{"compound": "amorphous ternary oxide containing indium and gallium in a mole ratio of 1 to 1", "system": "Ga atom (bonded to 6 O; 3.08 Å from the defect) at interstitial H (charge -1; as a hydroxyl; nearest metals Ga at 2.5 Å, In at 2.5 Å, In at 2.7 Å, In at 2.7 Å and In at 2.8 Å)", "method": "r²SCAN", "remark": "not checked against measurements; a learned potential made the glass; it may ionize in a larger cell; metals trap two of the electrons, and in HSE06 such forms are almost never as stable as charge +1; includes a lasting rearrangement of the glass; without the cell's charged background, about 0.2 eV higher per unit of positive charge; with the core hole its sign may differ", "initial-state Ga 1s binding-energy shift (relative to its element's mean in the defect-free film) [eV]": -0.12, "initial-state Ga 1s binding-energy shift (relative to the same atom without the defect) [eV]": 0.34}
{"compound": "amorphous ternary oxide containing gallium and zinc in a mole ratio of 5 to 1", "system": "Ga atom (bonded to 5 O; 2.56 Å from the defect) at interstitial H (charge +1; as a hydroxyl; nearest metals Ga at 2.4 Å, Zn at 2.5 Å, Zn at 2.5 Å, Ga at 2.6 Å and Ga at 2.8 Å)", "method": "r²SCAN", "remark": "not checked against measurements; a learned potential made the glass; without the cell's charged background, about 0.2 eV higher per unit of positive charge; with the core hole its sign may differ", "initial-state Ga 1s binding-energy shift (relative to its element's mean in the defect-free film) [eV]": 0.20, "initial-state Ga 1s binding-energy shift (relative to the same atom without the defect) [eV]": 0.09}